Relaxed structures from a DFT study of Si on Hf's site next to Ti on Hf's site in HfO2 (P21/c)

They can include metastable forms, forms that only their symmetry keeps from distorting, and reference structures, such as a clean host or a free molecule. Many lattices were held, and may come from another functional. Learned potentials proposed many of the starting structures, and made any amorphous part.

A supercell with the defect (46 Hf, 96 O, 1 Si and 1 Ti atoms, charge -1, net moment 1 μB), relaxed in HSE06:
144
Lattice="-4.2489 10.3633 -5.2169 4.2489 10.3633 5.2169 11.0918 -5.1816 -5.2374" pbc="T T T"
Ti 7.689 5.422 -9.01
O 6.283 6.497 -7.941
O 6.612 3.81 -7.721
O 6.664 9.008 -7.719
O 8.507 0.912 -7.082
O 8.707 5.902 -7.082
O 3.393 6.086 -7.043
O 8.476 11.242 -7.04
Hf 5.109 4.961 -6.772
Hf 5.104 10.131 -6.758
Hf 7.276 2.352 -6.342
Hf 7.389 7.488 -6.34
Hf 2.196 7.55 -6.294
O 9.078 3.502 -6.097
O 9.052 8.606 -6.062
O 9.008 -1.688 -6.004
O 3.914 3.476 -6.025
O -1.209 8.649 -6.032
O 3.888 8.68 -6.002
O 10.809 -3.892 -5.375
O 5.749 1.257 -5.365
O 5.766 6.43 -5.362
O 0.629 11.613 -5.378
O 10.843 11.638 -5.355
O 10.836 1.239 -5.348
O 0.618 6.437 -5.329
O 5.748 11.603 -5.341
O 10.93 6.498 -5.231
O 6.233 3.917 -5.117
O 6.247 9.073 -5.135
O 1.071 9.092 -5.001
O 8.075 1.721 -4.486
O 8.073 6.861 -4.466
O 2.948 12.047 -4.456
O 2.955 6.877 -4.444
O -2.205 12.071 -4.431
O 8.06 12.087 -4.421
Hf -0.5 7.936 -4.177
Hf 9.811 7.927 -4.162
Hf 9.785 13.204 -4.154
Hf 9.798 -2.399 -4.141
Hf 4.653 2.816 -4.147
Hf 9.801 2.832 -4.114
Hf 4.654 7.997 -4.148
Hf -0.492 13.178 -4.134
Hf 4.649 13.165 -4.135
Hf 6.906 0.23 -3.712
Hf 11.987 0.214 -3.71
Hf 1.763 5.411 -3.672
Hf 6.873 5.392 -3.704
Hf 11.974 5.4 -3.725
Hf 6.898 10.567 -3.713
Hf 11.979 10.566 -3.722
Hf 1.73 10.651 -3.677
Hf 6.869 15.768 -3.687
O -1.897 9.293 -3.458
O 8.602 -0.887 -3.41
O 3.471 4.313 -3.412
O 8.575 4.291 -3.408
O 3.411 9.436 -3.373
O 8.601 9.475 -3.431
O 3.462 14.654 -3.406
O 8.575 14.68 -3.416
O 5.327 1.336 -2.756
O 0.3 11.84 -2.802
O 10.429 1.341 -2.739
O 5.307 6.521 -2.743
O 10.399 6.503 -2.687
O 0.224 6.599 -2.723
O 5.312 11.69 -2.74
O 10.428 11.679 -2.746
O 5.311 16.887 -2.714
O 5.785 -1.326 -2.467
O 0.663 3.874 -2.484
O 5.775 3.854 -2.505
O 5.777 9.031 -2.521
O 10.914 9.013 -2.502
O 5.774 14.214 -2.487
O 0.666 14.282 -2.473
O 10.86 3.855 -2.433
O 0.197 9.214 -2.3
O 7.647 0.899 -1.85
Si -1.404 9.756 -1.95
O 2.513 16.447 -1.85
O 2.522 0.883 -1.835
O 2.492 6.088 -1.808
O 7.612 6.063 -1.832
O 12.737 6.078 -1.834
O 2.524 11.25 -1.827
O 7.622 11.23 -1.825
Hf 9.331 10.127 -1.554
Hf 4.213 -0.214 -1.534
Hf -0.902 4.953 -1.515
Hf 4.191 4.979 -1.527
Hf 9.325 4.969 -1.513
Hf 4.21 10.145 -1.54
Hf -0.891 15.335 -1.516
Hf 4.192 15.315 -1.524
Hf 1.324 2.36 -1.074
Hf 6.436 2.375 -1.105
Hf 11.558 2.378 -1.077
Hf 11.561 7.547 -1.082
Hf 6.438 7.553 -1.094
Hf 1.275 12.694 -1.08
Hf 6.448 12.739 -1.094
Hf 1.303 17.931 -1.109
Hf 1.254 7.62 -1.016
O 3.027 3.474 -0.817
O 8.14 3.471 -0.789
O 13.246 3.491 -0.8
O 8.155 8.641 -0.81
O 2.992 8.68 -0.789
O 3.018 13.842 -0.79
O 4.877 6.44 -0.124
O 9.992 6.437 -0.099
O 4.898 11.619 -0.131
O 0.239 3.924 0.124
O 5.341 3.918 0.109
O 10.448 3.921 0.14
O 5.339 9.104 0.091
O 10.459 9.108 0.118
O 0.234 14.312 0.12
O 5.356 14.292 0.113
O 0.23 19.468 0.071
O 0.344 8.961 0.331
O 2.095 17.176 0.719
O 2.092 6.858 0.775
O 7.191 6.892 0.778
O 12.311 6.894 0.795
O 2.153 12.02 0.778
O 7.2 12.082 0.782
Hf 3.772 8.003 1.074
Hf 8.897 7.989 1.083
Hf 3.782 13.17 1.069
Hf 5.993 5.392 1.524
Hf 6.007 10.584 1.511
O 2.597 4.31 1.819
O 2.622 9.479 1.837
O 7.728 9.493 1.793
O 2.601 14.654 1.83
O 4.429 6.541 2.49
O 4.466 11.706 2.488
O 4.94 9.044 2.699
Hf 3.357 10.155 3.694
